compound & symmetry & theory & result \\
\hline
monoclinic Ag$_{2}$FeSiS$_{4}$ & Pc & DFT-r2SCAN & formation energy from the elements -0.5 eV per atom \\
orthorhombic Na$_{4}$MoO$_{4}$(SO$_{4}$) & F222 & DFT-r2SCAN & cell volume per atom 14 Å³/atom \\
monoclinic VCl$_{2}$·2H$_{2}$O & C2/m & r²SCAN+rVV10 & density 2.20 g/cm^3; formation energy ΔE$_{cp}$ relative to the most competing phases 18 meV atom⁻¹; atomisation energy per atom 3.82 eV per atom \\
CuNi3O4 & Pm-3m & DFT-r2SCAN & net magnetization 0.0 Bohr magnetons per atom \\
monoclinic SiONH & Cc & DFT-HSE06 & formation energy from the elements -1.6 eV per atom \\
tetragonal GdReO$_{4}$I$_{2}$ & I$\bar{4}$m2 & r²SCAN+rVV10 & density 5.58 g/cm^3; formation energy ΔE$_{cp}$ relative to the most competing phases 53 meV atom⁻¹; atomisation energy per atom 5.28 eV per atom \\
monoclinic FeGa$_{3}$O$_{6}$ & Cm & DFT-r2SCAN & site magnetic moment (max.) 3.79 μB; μ_0M_s 0.00 T; energy change from FM to the most stable non-FM ordering -84 meV per magnetic atom \\
tetragonal CsLiBr$_{2}$ & P4/nmm & r²SCAN+rVV10 & density 3.85 g/cm^3; formation energy ΔE$_{cp}$ relative to the most competing phases 1 meV atom⁻¹; atomisation energy per atom 3.24 eV per atom \\